Simulation summary

At the r2SCAN level, rhombohedral Li4SrSb2 (R-3m, no. 166) (shear strain of +1.5% between the [1-100] and [0001] directions) (remark: without LO-TO splitting) shows a top zone-centre optical mode of 388 cm^-1.

At the LDA level, trigonal TaW2MoP4 (P3m1, no. 156) shows a formation enthalpy of -0.7 eV atom⁻¹.

At the r2SCAN level, orthorhombic Ga2AlBP4 (Amm2, no. 38) shows a first-shell Ga bond distance (max.) of 2.397 Å.

At the PBEsol level, VCoGe (P63/mmc) (remark: doubtful: the average over energy may be far from the value at the Fermi level itself, and can even change the other way) shows an average DOS within approximately ±0.2 eV of the Fermi level of 1.032 states/eV per atom.

According to EV93, monoclinic K2CdThS4 (P2/m, no. 10) has a calculated E_gap of 2.6 eV.

At the r2SCAN+rVV10 level, Ge3BiGaTe6 (R3m) shows an average DOS within approximately ±0.4 eV of the Fermi level of 0.284 states/eV per atom.

At the r2SCAN+SOC level, trigonal Hg3Zn5S7Se (P3m1, no. 156) shows an atomic volume of 22 Å3/atom.

At the PBEsol level, rhombohedral SrMgSeTe (R3m, no. 160) shows a C13 of 31.61 GPa, a C33 of 80.17 GPa, a C44 of 29.07 GPa, a Poisson's ratio from the Hill-averaged bulk and shear moduli of 0.277, an isotropic aggregate VP of 4.077 km s⁻¹ and a polycrystalline transverse sound velocity of 2.265 km s⁻¹.

According to mBEEF, RuPt2RhAl2 (P-4m2) has an atomic volume of 17 Å3/atom.

At the r2SCAN level, monoclinic LiAgO2 (C2/c, no. 15) shows an electron effective mass of 1.07 mₑ.

According to evGW0@r2SCAN, Rb2SF4Cl2 (I4/m) has a calculated direct band gap of 5.004 eV.

According to PBEsol, rhombohedral ScBiSbInO6 (R3, no. 146) (P = 2 GPa) (remark: without LO-TO splitting) has a top zone-centre optical mode of 651 cm^-1.